Calculated properties

With r²SCAN+rVV10, we obtain for a surface Zn atom (bonded to 3 O, and to O of the adsorbate; 1.6 Å below the adsorbate-free surface's top heavy atom) beside reacted acetic acid (split into C2H3O2 (on In and Zn) and H (on O)) on clean a-InGaZnO4 slab (adsorption density 0.86 nm⁻²) (remark: one small patch, and a learned potential made the glass; other products may be lower) a min. Zn-O bond distance of 1.93 Å, a d_max(Zn–O) of 2.03 Å and a Zn–O bond length to the adsorbate of 2.05 Å.
Calculations on a surface Zn atom (bonded to 3 O, and to C of the adsorbate; 1.0 Å below the adsorbate-free surface's top heavy atom) beside reacted InMe3 (split into C2H6In (on O) and CH3 (on Zn)) on hydroxylated wurtzite ZnO(0001) with a bridging OH density of 5.6 × 10¹⁴ cm⁻² (adsorption density 0.92 nm⁻²) with r²SCAN+rVV10 (remark: the slab has an unscreened polarization field; other products may be lower) yield a min. Zn-O bond distance of 1.97 Å, a d_max(Zn–O) of 2.14 Å and a Zn–C bond length to the adsorbate of 1.98 Å.